DFT results

- ordered RuAs1.5P0.5 (space group Pm, no. 6): vdW-DF3-opt2 mean atomic volume 16.4 Å^3/atom
- Tl2LiAgBr2Cl2 (space group Pmm2, no. 25): GGA-PBEsol mean atomic volume 27.0 Å^3/atom